Calculated properties

GGA-PBEsol run on Hf4O5 (space group I4/m) finished: density of states within about 0.4 eV of the Fermi level = 0.352 states/eV per atom